The ligand transfer F* + B(CH3)3 → CH3* + BF(CH3)2, which hands CH3 to a top Zn atom (originally bonded to 5 F) on (110) surface of ZnF2 (1.65 nm² supercell) was studied in r²SCAN+rVV10, where its length of the newly formed C-Zn bond in the product equals 1.96 Å.